Calculated properties

When rhombohedral Y$_6$TeO$_{12}$ (space group R-3) is calculated with r²SCAN, the average electron effective mass is 0.94 m_0. We ran r2SCAN+rVV10 on monoclinic SnGaIn$_2$Se$_6$ (space group C2/c) and found that its PDOS(E$_F$) of selenium 4p orbitals per eV per atom of Se is 0.19. When monoclinic AgHfB$_2$O$_6$ (space group C2/c) is calculated with r²SCAN, the formation energy is -2.38 eV atom⁻¹. We ran r²SCAN on monoclinic AuLi$_2$K$_3$F$_9$ (space group C2/m) and found that its m* of holes at 22° from the c-axis is 25 m_0 and its m$_h$* along b is 40 m_0. We ran r²SCAN on hexagonal GaY$_3$N$_2$ (space group P6$_3$/mmc) and found that its EFG V$_{zz}$ (Ga) is -20.5 ×10²¹ V/m², its asymmetry parameter η of the Ga EFG tensor is 0.00, its size of the Ga NMR quadrupolar coupling C$_Q$ is 84.8 MHz, its highest-frequency Ga NQR line is 42.4 MHz, its EFG V$_{zz}$ (N) is 0.21 ×10²¹ V/m² and its asymmetry parameter η of the N EFG tensor is 0.00. When MgHf2C (space group P63/mmc) is calculated with r²SCAN, the mean atoms-in-molecules (AIM) charge on Mg is 1.11 e, the mean atoms-in-molecules (AIM) charge on Hf is 0.62 e and the mean atoms-in-molecules (AIM) charge on C is -2.34 e. We ran r²SCAN on TiTaNbMo (space group Imm2) and found that its PDOS(E$_F$) of titanium 3d orbitals per eV per atom of Ti is 1.14, its PDOS(E$_F$) of tantalum 5d orbitals per eV per atom of Ta is 0.79, its PDOS(E$_F$) of niobium 4d orbitals per eV per atom of Nb is 1.04 and its PDOS(E$_F$) of molybdenum 4d orbitals per eV per atom of Mo is 0.56. When Ba4LaTiNb3O15 (space group P3m1) is calculated with r²SCAN, the Ti 3d orbital occupancy per atom is 2.0, the DOS-weighted average of E − E$_{VBM}$ over occupied Ti 3d states is -2.93 eV, the Nb 4d orbital occupancy per atom is 2.6, the DOS-weighted average of E − E$_{VBM}$ over occupied Nb 4d states is -3.28 eV, the O 2p orbital occupancy per atom is 5.0 and the DOS-weighted average of E − E$_{VBM}$ over occupied O 2p states is -1.90 eV. We ran r²SCAN on tetragonal Al$_5$V$_2$Zr (space group I4/mmm) and found that its mean atoms-in-molecules (AIM) charge on Zr is 0.78 e, its mean atoms-in-molecules (AIM) charge on V is 0.23 e and its mean atoms-in-molecules (AIM) charge on Al is -0.25 e. We ran r²SCAN on tetragonal AlMg$_2$Ca$_3$ (space group P4/mmm) and found that its ρ × λ (worst axis) is 16.8 ×10⁻¹⁶ Ω m². We ran r²SCAN on rhombohedral RuZr$_3$S$_6$ (space group R-3) and found that its EFG V$_{zz}$ (Ru) is 2.04 ×10²¹ V/m², its asymmetry parameter η of the Ru EFG tensor is 0.00, its size of the Ru NMR quadrupolar coupling C$_Q$ is 22.7 MHz, its highest-frequency Ru NQR line is 6.80 MHz, its EFG V$_{zz}$ (S) is 5.28 ×10²¹ V/m² and its asymmetry parameter η of the S EFG tensor is 0.54. We ran r²SCAN on Ti3Mn2Ir (space group P4/mmm) and found that its ħω_p (intraband, unscreened) is 4.07 eV, its minimum unscreened ħω_p over polarizations is 3.46 eV, its lowest-energy plasmon is 14.83 eV, its solar-weighted absorptance of an optically thick sample is 43 %, its visible light transmittance of a 10 nm film is 16 % and its width of the hyperbolic region is 0.00 eV. We ran HSE on orthorhombic Ag$_2$NaCsI$_4$ (space group I222) and found that its computed band gap E$_g$ is 3.10 eV. We ran r²SCAN on tetragonal NpRb$_3$F$_8$ (space group I4/mmm) and found that its electron DOS effective mass is 16 m_0, its electron effective density of states (Nc) at room temperature is 1.6e+21 cm⁻³, its CB1–CB2 separation within the CBM spin channel is 0.36 eV, its ΔE from CBM to opposite-spin CBM is 1.33 eV, its hole DOS effective mass is 29 m_0 and its valence band effective density of states N$_v$ at room temperature is 3.8e+21 cm⁻³. When monoclinic CoNiAgF$_6$ (space group C2/c) is calculated with r2SCAN+U, the EFG V$_{zz}$ (Co) is 17.9 ×10²¹ V/m², the asymmetry parameter η of the Co EFG tensor is 0.81, the size of the Co NMR quadrupolar coupling C$_Q$ is 182 MHz and the highest-frequency Co NQR line is 36.3 MHz. We ran r²SCAN on monoclinic SnIn$_2$ (space group C2/m) and found that its CIE 1976 lightness is 94, its CIE 1976 a* coordinate is 0.00, its colour coordinate b* is 0.00 and its CIELAB chroma C* is 1.